DFT results

crystal	case	functional	remark	result
unsupported 6-cation-layer (010) slab cleaved from ferroelectric o-Hf0.5Zr0.5O2 (Pca21)	polar axis c, Hf and Zr in alternate planes, with 1 HCl taken up on each face per 27 Å² cell	HSE06 on r2SCAN+rVV10 geometries	not checked against measurements; sensitive to the arrangement of H; the k-mesh can miss a band edge	electron affinity (from the bulk band edge, mean of both faces) 3.33 eV
unsupported 6-cation-layer (010) slab cleaved from ferroelectric o-HfO2 (Pca21)	polar axis c, with 4 H2O taken up on each face per 26 Å² cell	r2SCAN+rVV10	not checked against measurements; some molecules are loosely bound and turn easily; sensitive to the arrangement of H; the k-mesh can miss a band edge	electron affinity (from the bulk band edge, mean of both faces) 2.84 eV
a free-standing (111) film of 5 cation layers cut from non-polar orthorhombic (Pbcn) ZrO2	indexed on a 5.0 × 5.6 × 5.2 Å cell, with 2 H2O taken up on each face per 48 Å² cell	r2SCAN+rVV10	not checked against measurements; the Pbcn crystal isn't quite a minimum; it may have no barrier to the lower form; sensitive to the arrangement of H; only metastable; the k-mesh can miss a band edge	electron affinity (from the bulk band edge, mean of both faces) 2.53 eV
freestanding anatase-phase (I41/amd) TiO2 nanosheet with (101) faces and 6 cation layers	2×1 cell, bare	one-shot HSE06 on r2SCAN+rVV10 orbitals and geometries	not checked against measurements; one-shot gaps come out too wide in this compound; the k-mesh can miss a band edge	electron affinity (mean of both faces) 4.29 eV; calculated band gap (counting any surface states) 4.11 eV